Compound; Case; Theory; Remark; ¹H a_iso [MHz]; Weakest principal hyperfine coupling to the hydrogen-1 nucleus [MHz]; Intermediate-magnitude principal value of the ¹H hyperfine tensor [MHz]; Largest-magnitude principal value of the ¹H hyperfine tensor [MHz]
amorphous In-Ga-Zn oxide (In:Ga:Zn = 1:3:2); "H atom (neighbours Ga at 1.63 Å (which has 3 O), In at 2.25 Å (4 O); nearest O at 2.75 and 2.75 Å) at an O vacancy holding one H (charge 0; as H on metal; the missing O was bonded to 2 In and 1 Ga; nearest metals In at 1.7 Å, In at 2.0 Å, Ga at 2.2 Å, Zn at 3.4 Å and Zn at 3.5 Å)"; LAK on r²SCAN geometries; "not checked against measurements; a learned potential made the glass; this form is never the stable one in HSE06"; 143; 138; 141; 150
indium gallium oxide (amorphous, 1 In per 5 Ga); "H atom (neighbours Ga at 1.61 Å (which has 4 O), Ga at 1.75 Å (4 O); nearest O at 2.38 and 2.44 Å) at an O vacancy holding one H (charge 0; as H on metal; the missing O was bonded to 3 Ga; nearest metals Ga at 1.6 Å, Ga at 1.9 Å, Ga at 2.3 Å, Ga at 3.4 Å and Ga at 3.6 Å)"; HSE06 on r²SCAN geometries; "not checked against measurements; a learned potential made the glass; this form is never the stable one in HSE06"; 9.7; 8.2; 8.9; 12.2